Calculated properties

1. IrPb4 (P4/nbm): r²SCAN density 12.67 g/cm³, mean distance to the nearest neighbour 2.879 Å, lattice constant a 6.666 Å, lattice constant c 6.021 Å, mean distance from Pb to its 2 nearest neighbours 2.879 Å
2. C5Mo2Si3 (Cm), neutral hydrogen interstitial defect, periodic cell with 30 atoms: DFT-LDA (remark: doubtful: the average over energy may be far from the value at the Fermi level itself, and can even change the other way) density of states within about 0.4 eV of the Fermi level 0.359 states/eV per atom
3. Mg4Pt3 (0001) surface (R-3m), slab thickness = 21.2 Å: GAM surface energy 0.7 J/m²
4. FeRh3Sc4 (I4/mmm): GGA-PBEsol elastic constant C33 263.0 GPa, elastic constant C44 58.40 GPa, Poisson's ratio (Hill average) 0.304, longitudinal speed of sound in a polycrystal 5.758 km/s, transverse speed of sound in a polycrystal 3.058 km/s, elastic Debye temperature 406.2 K